Simulation summary

defect complex V_O + 2 F near the heterointerface of an amorphous Al2O3 film on amorphous InGaZn4O7 (a-InGaZn4O7 side of interface 1, d = 1.0 Å) was studied in hybrid DFT (HSE06) (remark: one site in one model; a lower structure may be missing; not checked against measurements), where its binding energy of 2 F atoms relative to separate interstitials 7.0 Å into amorphous InGaZn4O7 (positive if bound), Fermi level at the amorphous InGaZn4O7 valence-band edge equals 0.76 eV and its Eb (positive = bound) vs. 2 isolated interstitial F atoms 7.0 Å into a-InGaZn4O7, EF at midgap of a-InGaZn4O7 equals 0.76 eV.